Computed values

Compound  Case  Method  Remark  Result
clean Ge(100)-p(2×2) with buckled dimers  surface Ge atom (bonded to 4 Ge, and to Hf of the adsorbate; 1.8 Å below the adsorbate-free surface's top heavy atom) beside the adsorbed product of the step Hf(NMe2)3* → Hf(NMe2)2* + NMe2* (earlier: Hf(NMe2)4 dissociates at its bond to NMe2), surface concentration Γ = 0.78 nm⁻²  r²SCAN on r²SCAN+rVV10 geometries  the product may have lower forms  Bader charge of Ge (ground state) -0.36 e; Bader charge of Ge (with the core hole, counting its charge) -0.63 e
w-AlN  Ge_Al–Ge_Al complex, charge 0, atom: Ge with 3 N at 2.00 to 2.01 Å, part of the defect  r2SCAN meta-GGA  -  Bader charge of Ge (ground state) 1.01 e
argutite (GeO2)  Ni_Ge, charge 0, atom: Ge with 6 O at 1.87 to 1.91 Å, 2.9 Å from the defect  r2SCAN meta-GGA  -  Bader charge of Ge (ground state) 2.58 e; change in the Bader charge of Ge (from the perfect crystal) 0.00 e